DFT (r2SCAN) gives one Ge interstitial in carbon-doped oxide (SiCOH) with one in four bridges being CH2 (total charge 0, sample mean over the set of cells) (remark: the glass is a bond-switching model) a Q_Bader(Ge) at the saddle point of the migration path of 0.48 e, a total spin magnetic moment at the top of the migration barrier of 0.0 Bohr magnetons, a NN distance of Ge (migration transition state, TS) of 1.67 Å and a transition-state strain energy of the glass matrix for migration of 2.52 eV.
DFT (r2SCAN) predicts that Ge migration by the interstitial mechanism in IrO2 (P42/mnm) has a q_Bader(Ge) at the transition state of 2.24 e, a Ge magnetic moment at the saddle point of 0 Bohr magnetons, a relaxation volume at the saddle point of 15.1 Å³ and a minimum Ge-O distance at the transition state of 1.81 Å.
DFT (r2SCAN) gives Ge on Si's site in TiSi (Pnma) a Bader charge on Ge of -1.30 e, an atomic magnetic moment of germanium of 0 Bohr magnetons, a relaxation volume ΔV_rel of 2.3 Å³, a shortest Ge-Si interatomic distance of 2.45 Å and a shortest Ge-Ti interatomic distance of 2.56 Å.
DFT (r2SCAN) gives Ge interstitial in a-Ru80P20 (initially placed in the largest voids and relaxed, averaged over sites) (remark: a learned potential made the glass) a net Bader charge on Ge in the relaxed resting position of 0.34 e, a Bader volume of Ge at its equilibrium site of 12.0 Å³, a Ge magnetic moment at the energy minimum of 0 Bohr magnetons and a nearest-neighbor distance of Ge in the relaxed structure of 2.38 Å.